Computed values

According to PBEsol+DMFT at 600 K, paramagnetic, VTl4Cl6 [Im-3m] has a highest DMFT-calculated instantaneous local moment along the quantization axis of 3.04 Bohr magnetons and a largest long-lived local moment along one axis in paramagnetic DMFT of 3.0 Bohr magnetons.
At the r²SCAN+rVV10 level, KLaVO4 [P21/m] shows an atomic volume of 17.4 Å3/atom.
According to r2SCAN, V2NaO5 [C2/m] has a formation energy per atom of -2.53 eV atom⁻¹.
At the r2SCAN level, V2TiH4 [I4/mmm] shows an atomic volume of 7.5 Å3/atom.
At the r2SCAN level, BeCeN2 [I-42d] shows a magnetic moment per atom of 0.00 Bohr magnetons per atom.
According to PBE, Al3PdTb2 [R-3m] has an atomic volume of 19.8 Å3/atom.
At the PBEsol+U+V level, TcNiO3 [P-31c] (element: Tc) shows an average linear-response Hubbard U of 4.66 eV, an average metal–ligand intersite Hubbard V from linear response of 0.95 eV and a d character of the VBM (PBEsol+U+V) of 29 %.
At the r2SCAN level, Pa2BaO6 [Immm] shows a formation energy per atom of -3.72 eV atom⁻¹.
At the PBEsol level, La4ThP3S2 [I4/mmm] shows a crystal density of 6.20 g/cm³ and a density of states at the Fermi energy of 0.40 per eV per atom.
According to G0W0 with spin-orbit coupling, NaSr4Sb3O12 [P21/c] has a calculated bandgap of 4.80 eV.
According to rev-vdW-DF2, PtK2Se2 [Immm] has an atomic volume of 26.7 Å3/atom.
At the r2SCAN level, Al3Ni2Gd [P6/mmm] shows a crystal density of 6.21 g/cm³, a decomposition energy (negative if stable) of -9 meV atom⁻¹, an atomisation energy per atom of 4.67 eV atom⁻¹ and a density of states at the Fermi energy of 0.34 per eV per atom.